First-principles data

Within HSE06 ΔSCF on r²SCAN geometries, the vacancy–Ti complex (V(N)–Ti(Si)) in beta-Si3N4 (charge +1, on the N site with 3 Si at 1.73 Å, atom: Ti with 4 N at 1.86 to 2.76 Å, part of the defect) (remark: such values missed their lab check, which had only other elements) is found to have a Ti 2p binding energy minus that of titanium substituting for silicon in charge state 0 of 0.78 eV.
Within HSE06 on r²SCAN geometries, an O atom (bonded to 3 In and 1 Zn at 2.06 to 2.20 Å) in amorphous 4:2:3 indium-gallium-zinc oxide (defect-free quenched configuration #1) (remark: such values missed their lab check; a learned potential made the glass) is found to have a NQCC C_Q for ¹⁷O of 2.05 MHz.
Within r²SCAN+rVV10 with HSE06 band edges, Ru at an interstitial site (Ru(i)) in In3AlAs4 in P-43m (alloy with ordered site occupancies) (remark: a lower state may be missing; spin-orbit coupling matters here, and is left out; less sure for a partly filled d or f shell) is found to have a double donor level (2+/+) above Ev of 0.38 eV, a double donor level (2+/+) below Ec of 0.66 eV, a donor level (+/0) above Ev of 0.68 eV and a donor ionization energy (+/0) of 0.36 eV.
Within ωB97M-V/SMD//B3LYP-D4, the aqueous cleavage of the Si-O bond of SiF2-O in the ring SiF2O(SiH2O) (a cluster model of strained SiO2) by F⁻ (explicit solvation by 3 further H2O, 1 mol dm⁻³ etchant, by an associative mechanism) (remark: this method missed its lab check) is found to have a ΔGRC relative to isolated reactants (T = 25 °C) of 38.9 kJ/mol, a free energy of the adduct intermediate relative to the isolated reactants at 25 °C of -71.6 kJ/mol, a ΔG‡(TS2) with respect to the separated reactants for Si–O bond scission at 25 °C of -54.5 kJ/mol and a relative Gibbs energy of the post-reaction complex (25 °C, separated reactants as zero) of -137.7 kJ/mol.
Within optB88-vdW//r²SCAN+rVV10, the reaction Al(iBu)3 → AlC8H18* + C4H9* (Al(iBu)3 = triisobutylaluminium) on amorphous SiO2 with 4.1 OH per nm² (1.45 nm² cell) (remark: r2SCAN+rVV10 missed its lab check on barriers; one patch of a glass that a learned potential made; the slab has a lower form) is found to have an activation energy from the adsorbed state of 1.23 eV and a saddle-point energy relative to the isolated reactants of -0.44 eV.
Within optB88-vdW//rev-vdW-DF2, the reaction Ru(cymene)(chd)* → Ru(chd)* + cymene* on Ru(0001) precovered with 0.6 cymene per nm² (1.59 nm² cell, chd: 1,3-cyclohexadiene, cymene: p-cymene) (remark: the same calculation in rev-vdW-DF2 missed its lab check on clean surfaces' barriers; the barrier may be too high, as the path starts above the reactants' lowest state) is found to have an activation energy (Ea) relative to the adsorbed reactant state of 0.94 eV.
Within DFT-PBEsol, wurtzite AlN alloyed with Li and P at 12.5% and 12.5% of the cation sites, respectively (no applied stress, one SQS realization with cell contents Al36Li6P6N48) (remark: the same calculation in r2SCAN+rVV10 missed its lab check) is found to have an ε∞,⊥ of 4.85 and a high-frequency dielectric constant parallel to the c axis of 5.12.
Within r²SCAN with semicore states, an O atom (bonded to 3 In and 1 Ga at 1.85 to 2.43 Å) in amorphous oxide of In and Ga in the atomic ratio 1:1 (defect-free quenched configuration #4) (remark: such values missed their lab check; a learned potential made the glass) is found to have a NQCC C_Q for ¹⁷O of -3.03 MHz.
Hg2Cd in I4/mmm (DFT-r2SCAN optimised crystal structure) was studied in HSE06 + Boltzmann transport with a constant mean free path (remark: the same calculation in r2SCAN missed its lab check; the lattice has imaginary phonons at 295 K in one or more functionals; the mean Hall coefficient's sign depends on the scattering that is assumed), where its ordinary Hall coefficient for B ∥ a and ωcτ ≪ 1 at 295 K (RH < 0 for electrons) equals 0.613 ×10⁻¹⁰ m³/C, its ordinary part of the weak-field Hall coefficient at 295 K for H//c (RH < 0 if electron-like) equals 0.201 ×10⁻¹⁰ m³/C and its orientationally averaged weak-field ordinary Hall coefficient at 295 K equals 0.476 ×10⁻¹⁰ m³/C.
the gas-phase silylation Ru(C2H5)Cp(CO)2 + SiHCl3 → Ru(SiCl3)Cp(CO)2 + C2H6 was studied in transition-state theory with Eckart tunneling on PW6B95-D3(BJ)//ωB97X-D3(BJ) (remark: not checked against measurements; part of the path wasn't followed, so the barrier may be higher), where its log10(k∞/cm³ molecule⁻¹ s⁻¹) at 100 °C equals -36.5, its log10(k∞/cm³ molecule⁻¹ s⁻¹) at 200 °C equals -32.0, its log10(k∞/cm³ molecule⁻¹ s⁻¹) at 300 °C equals -29.1 and its log10(k∞/cm³ molecule⁻¹ s⁻¹) at 400 °C equals -27.0.
The etch step *TiBr + *Br → TiBr2(g) (the Ti is an adatom, and takes Br from the terrace) on Ti(0001) with 3.4×10¹⁴ Br/cm² on its terrace (1.19 nm^2 surface supercell) was studied in transition-state theory on RPBE//r²SCAN+rVV10 (remark: not checked against measurements; a higher saddle may lie on the way; its electronic state is in doubt; r2SCAN+rVV10's magnetism here may be an artefact; the products lie above the transition state), where its log10 of the rate constant of the barrier-crossing step at 25 °C, with k in s⁻¹ equals 11.4, its log10 of the rate constant of the barrier-crossing step at 250 °C, with k in s⁻¹ equals 11.9 and its log10 of the rate constant of the barrier-crossing step at 600 °C, with k in s⁻¹ equals 12.2.
Within harmonic transition-state theory on RPBE//rev-vdW-DF2, the reaction SiH3CH2CHCH2* → SiH2CH2CHCH2* + H* on Si-terminated CoSi2(111) is found to have a log10 of the reverse rate constant in s⁻¹ at 300 °C, per site at unit coverages of 0.0 and a log10 of the reactive sticking coefficient at 300 °C of -14.8.
An O atom (bonded to 2 In and 2 Ga; 3.39 Å from the defect) at an O vacancy holding one H (charge +1; as H on metal; the missing O was bonded to 1 In, 1 Ga and 1 Zn; nearest metals Zn at 1.7 Å, In at 2.1 Å, Ga at 2.5 Å, Ga at 3.0 Å and Zn at 3.6 Å) in amorphous 2:1:1 indium-gallium-zinc oxide was studied in DFT (r2SCAN) (remark: such values missed their lab check; a learned potential made the glass; includes a lasting rearrangement of the glass), where its NQCC C_Q for ¹⁷O equals -2.99 MHz and its quadrupolar asymmetry parameter ηQ equals 0.57.
CpH adsorbed on Sc/Si-terminated ScSi(010) (axes c < a < b) was studied in detailed balance with unit sticking on rev-vdW-DF2 (remark: this method missed its lab check on binding energies), where its log10 k_des(200 °C) in s⁻¹ equals 1.7, its log10 k_des(300 °C) in s⁻¹ equals 4.3 and its log10 k_des(400 °C) in s⁻¹ equals 6.1.
Within optB88-vdW//r²SCAN+rVV10, the reaction Ru(tmm)(CO)3 → Ru(tmm)(CO)2* + CO* (Ru(tmm)(CO)3 = tricarbonyl(trimethylenemethane)ruthenium) at a full inhibitor layer of 1-hexyne (bound by BuCCH → C6H9* + ½ H2; 6.1 per nm²) on clean (111) surface of copper (simulation cell cross-section 1.48 nm²) (remark: not checked against measurements; a surface atom is drawn up, over an unknown barrier; from a constrained structure, not a true saddle; its electronic state is in doubt) is found to have a saddle-point energy relative to the isolated reactants of 2.92 eV, an activation energy from the adsorbed state of 3.30 eV and a transition-state destabilization by the inhibitor (positive if raised), inhibited minus uninhibited surface at their respective best sites of 2.96 eV.
hydroxylated bixbyite In2O3(111), with 3.4 bridging OH per nm² (1.78 nm² cell) was studied in r²SCAN+rVV10, where its HOMO level of the slab relative to vacuum equals -5.77 eV and its E_LUMO − E_vac of the slab equals -4.00 eV.
Within HSE06 on r²SCAN geometries, an O atom (bonded to 2 In and 2 Zn; 3.14 Å from the defect) at an O vacancy (charge +2; the missing O was bonded to 2 In and 2 Zn; nearest metals Zn at 2.0 Å, Zn at 2.4 Å, In at 2.4 Å, In at 2.7 Å and Zn at 3.0 Å) in amorphous In-Ga-Zn oxide (In:Ga:Zn = 5:1:6) (remark: such values missed their lab check; a learned potential made the glass) is found to have a NQCC C_Q for ¹⁷O of -3.82 MHz.
Substitutional Cd (Cd(C)) in diamond (C) (ground-state structure at each charge state q) was studied in hybrid DFT (HSE06), where its hydrostatic strain-induced shift in formation energy for charge state q = -1 at ΔV/V = -1.5%, with EF at the valence band maximum equals 684 meV, its hydrostatic strain-induced shift in formation energy for charge state q = -1 at ΔV/V = +1.5%, with EF at the valence band maximum equals -668 meV, its strain-induced change in formation energy of the defect in charge state -1 with the Fermi level at the valence band maximum, most favourable orientation, (001) biaxial strain of -2% equals 1365 meV, its strain-induced change in formation energy of the defect in charge state -1 with the Fermi level at the valence band maximum, most favourable orientation, (001) biaxial strain of +2% equals -1977 meV, its E_form(ε = -1%) − E_form(ε = 0), uniaxial σ ∥ [110], q = -1, EF = EV, lowest-energy orientation equals 262 meV and its E_form(ε = +1%) − E_form(ε = 0), uniaxial σ ∥ [110], q = -1, EF = EV, lowest-energy orientation equals -499 meV.
Within hybrid DFT (HSE06), near-interface N vacancy in Al2O3/GaN(0001) (6.1 Å into the GaN from interface 2 (N-face (000-1) GaN against Al2O3), site bonded to 4 Ga) (remark: one site in one model; this method missed its lab check) is found to have a disproportionation energy U_eff for 2 D^q → D^(q+1) + D^(q−1), q = +1 of 2.50 eV and a disproportionation energy U_eff for 2 D^q → D^(q+1) + D^(q−1), q = 0 of 0.08 eV.
Within scalar-relativistic r²SCAN, an isolated pair of neutral Xe and Ta atoms (lowest electronic state found, the interaction energy over the bare nuclei's repulsion) (remark: not checked against measurements; lacks spin-orbit coupling, which matters here) is found to have a screening function at r = 3.25 Å of 2.46e-06 and a screening function at r = 3.5 Å of 5.08e-07.
A Ti atom (bonded to 5 N at 2.05 to 2.13 Å and 1 O at 2.12 Å; bonded to the added O; 2.2 Å into the electrode from the electrode's outer plane) at O on N's site (in the electrode's outer plane) in a stack of TiN(001)/m-HfO2(010)/TiN(001) stack was studied in LAK ΔSCF on r²SCAN geometries (remark: atoms' shifts narrowly missed their lab check; one small model of the interface; the stack has a lower, rebuilt form), where its BE(Ti 2p3/2) from the Fermi level after calibration against a single measured line equals 454.84 eV and its Ti 2p BE shift vs. the mean BE inside the defect-free electrode equals -0.12 eV.
The reaction Si3H8(g) → Si2H5* + SiH3* (dissociative adsorption) at the two atoms of one dimer (bare Ge and bare Ge) on otherwise H-covered Si(001) with a (2×1) reconstruction (periodic surface cell, 2.36 nm²) was studied in ωB97M-V//r²SCAN+rVV10 (remark: r2SCAN+rVV10 missed its lab check on barriers), where its activation barrier relative to the adsorbed state equals 0.37 eV, its energy of the transition state above the separated reactants equals -0.32 eV, its activation energy of the reverse reaction equals 2.20 eV and its energetic span δE, max(Ej − Ei) with state j after state i equals 0.37 eV.
Within a collision-limit estimate on PBE0-D3(BJ) with Lindemann falloff, the gas-phase reaction MoOI4 → MoI4 + O (remark: not checked against measurements) is found to have a log10(k_max / s⁻¹) at 300 °C in 100 Pa N2, with k_max an upper bound on the rate constant of -24.0.
Within rev-vdW-DF2, CoF3 in R-3c (remark: open d shells are described poorly without a U) is found to have a shortest Co-F interatomic distance of 1.857 Å and a minimum F-F distance of 2.620 Å.
Within PBE0-D3(BJ), the gas-phase reaction ReCp(vtms)(CO)2 → ReCp(vtms)(CO) + CO (vtms: vinyltrimethylsilane) is found to have a Re-C bond length to the leaving ligand in the reactant of 1.898 Å, a total Wiberg-Mayer bond index to the leaving ligand of 1.15, a relaxed bond force constant k_relaxed for the bond that dissociates of 402 N/m, a Bader charge of the leaving ligand in the reactant of -0.32 e and a vertical bond dissociation energy, electronic energy only of 336 kJ/mol.
The reaction Mo(cht)(CO)3 → Mo(cht)(CO)3* (between the inhibitors; Mo(cht)(CO)3 = tricarbonyl(cycloheptatriene)molybdenum) at a full inhibitor layer of bis(dimethylamino)dimethylsilane (bound by SiMe2(NMe2)2 → SiC4H12N* + C2H6N*; 1.3 per nm²) on clean (110) surface of tungsten (simulation cell cross-section 1.48 nm²) was studied in optB88-vdW//r²SCAN+rVV10 (remark: not checked against measurements; the inhibitors move aside, over an unknown barrier; the top may be a constrained point on the way into the layer), where its saddle-point energy relative to the isolated reactants equals 1.45 eV and its activation energy from the adsorbed state equals 2.18 eV.
Within dielectric-dependent range-separated hybrid r²SCAN, substitutional defect Ge_W in an unsupported 2H-WSe2 sheet one monolayer thick (remark: such values missed their lab check) is found to have a donor level (+/0) above Ev of 0.41 eV, a donor ionization energy (+/0) of 2.16 eV, an absolute (+1/0) transition level (vacuum level = 0) of -5.35 eV, an acceptor ionization energy (0/-) of 1.35 eV, an acceptor level (0/-) below Ec of 1.22 eV and an absolute (0/-1) transition level (vacuum level = 0) of -4.41 eV.
The reaction Cl* + H* → HCl(g) (recombinative desorption) at neighbouring atoms of two dimers in one row (Si-Cl and Si-H) on otherwise clean Si(001)-2×1 with one Ga atom in the nearest top site of the same kind that isn't bonded to the site (periodic surface cell, 2.36 nm²) was studied in RPBE//r²SCAN+rVV10 (remark: r2SCAN+rVV10 missed its lab check on barriers; the saddle may be that of another motion), where its E_act equals 2.09 eV, its reverse reaction barrier relative to the adsorbed product state equals 0.11 eV and its maximum uphill energy along the full pathway through desorption, from any state to any later one equals 2.09 eV.
Within r²SCAN with semicore states, a Zn atom (bonded to 5 O at 2.01 to 2.18 Å) in amorphous 3:2:1 indium-gallium-zinc oxide (defect-free quenched configuration #2) (remark: such values missed their lab check; a learned potential made the glass) is found to have a QCC C_Q for Zn-67 of 18.2 MHz.
Co–NO bond cleavage in adsorbed Co(NO), giving Co* + NO*, on Co(0001) was studied in optB88-vdW//rev-vdW-DF2 (remark: this method puts whole depositions too far uphill; a ligand is bound by another atom than usual), where its reaction energy at infinite separation of the adsorbed species equals -0.06 eV.
the surface reaction CH3O* → CH3* + O* on the Ni-terminated δ-Ni2Si(100) surface (axes b < a < c) was studied in r²SCAN+rVV10//rev-vdW-DF2 (remark: the same calculation in rev-vdW-DF2 missed its lab check), where its activation energy (Ea) relative to the adsorbed reactant state equals 1.40 eV.
An O atom (bonded to 1 In, 1 Ga and 1 Zn; 3.05 Å from the defect) at an O vacancy (charge 0; the missing O was bonded to 2 Ga and 1 Zn; nearest metals Ga at 1.6 Å, Ga at 1.6 Å, Zn at 2.4 Å, Zn at 3.2 Å and Zn at 3.6 Å) in amorphous 1:1:2 indium-gallium-zinc oxide was studied in DFT (r2SCAN) (remark: such values missed their lab check; a learned potential made the glass), where its NQCC C_Q for ¹⁷O equals 5.26 MHz and its quadrupolar asymmetry parameter ηQ equals 0.52.